Calculated properties

1. Ir(111)-(2×2) with 0.25 ML of O in fcc sites, surface O atom (bonded to Ir, and to Ti of the adsorbate; 0.8 Å above the adsorbate-free surface's top heavy atom) beside reacted TiI4 (split into I3Ti (on Ir and O) and I (on Ir)), surface concentration Γ = 0.98 nm⁻²: r2SCAN+rVV10 (remark: other products may be lower) bond length O-Ir 2.08 Å, bond length O-Ti (to the adsorbate) 1.71 Å